Calculated properties

- Cd2O7Zn5 in R3m: r2SCAN+rVV10 average volume per atom 12.8 A^3/atom
- InAl3Sb4 in P-43m, at 2 GPa: PET-OMat-S (machine-learned potential) average volume per atom 30.4 A^3/atom
- S5TeTiW2 in Cm: r2SCAN+D3(BJ) average volume per atom 19.9 A^3/atom
- LuOH in R-3m: AM05 average volume per atom 11.6 A^3/atom
- Y3Lu5O4 in C2: HSEsol average volume per atom 18.6 A^3/atom
- BaWO3 in Pm-3m: MACE-MPA-0 (machine-learned potential) average volume per atom 14.4 A^3/atom
- Al2AuNi in P3m1: SevenNet-l3i5 (machine-learned potential) average volume per atom 15.7 A^3/atom
- Ir2MgSn2 in P-3m1: MACE-MPA-0 (machine-learned potential) average volume per atom 19.1 A^3/atom
- NbS2 in C2/m: r2SCAN+D3(BJ) average volume per atom 19.3 A^3/atom
- Hf4ZrS9Te in P3m1, +3% uniaxial strain along [11-20]: optB88-vdW average volume per atom 23.2 A^3/atom
- YAgNiB2C in I-4m2: r2SCAN meta-GGA average volume per atom 12.2 A^3/atom
- Ga3P4Sr2Tl in Cm: HSE06 hybrid DFT average volume per atom 23.6 A^3/atom
- MgSe3Zn2 in I-4m2: r2SCAN meta-GGA average volume per atom 23.8 A^3/atom
- HfN2Ru in Pmma: r2SCAN+SOC average volume per atom 10.7 A^3/atom
- Cd3Hg2S4Te in R3m: HSE06 hybrid DFT average volume per atom 27.4 A^3/atom
- Cs2CdGeS4 in I-4: SCAN average volume per atom 30.6 A^3/atom